Calculated properties

amorphous SiO2 surface with an OH density of 4.1 nm⁻², reaction O-H* + SiMe(NMe2)3 → O-SiMe(NMe2)2* + HNMe2 (SiMe(NMe2)3 = tris(dimethylamino)(methyl)silane), 1.45 nm² surface unit cell, gas-phase pressure of 10 Pa
functional: transition-state theory on rev-vdW-DF2//r²SCAN+rVV10
remark: this method missed its lab check on sticking probabilities; one patch of a glass that a learned potential made; the slab has a lower form
log10 of the net rate per site in s⁻¹ at 150 °C, ignoring competing reactions: -1.4
log10 of the net rate per site in s⁻¹ at 250 °C, ignoring competing reactions: -2.0
log10 of the net rate per site in s⁻¹ at 350 °C, ignoring competing reactions: -2.3
log10 of the net rate per site in s⁻¹ at 450 °C, ignoring competing reactions: -2.6

β-Si3N4(0001) slab carrying 6.0 OH and 6.0 NH surface groups per nm², reaction O-H* + Ru(cymene)(chd) → O-Ru(chd)(cymene·H)* (Ru(cymene)(chd) = (1,3-cyclohexadiene)(p-cymene)ruthenium), 1.50 nm² surface unit cell, gas-phase pressure of 10 Pa
functional: transition-state theory on ωB97M-V//r²SCAN+rVV10
remark: r2SCAN+rVV10 missed its lab check on sticking probabilities; a lower path may exist; the product can fall back, so it assumes a further step that takes 1 s; the saddle may be that of another motion; the slab has a lower form; with estimated vibrations
log10 of the net rate per site in s⁻¹ at 150 °C, ignoring competing reactions: -16.5
log10 of the net rate per site in s⁻¹ at 250 °C, ignoring competing reactions: -16.5
log10 of the net rate per site in s⁻¹ at 350 °C, ignoring competing reactions: -16.5
log10 of the net rate per site in s⁻¹ at 450 °C, ignoring competing reactions: -16.5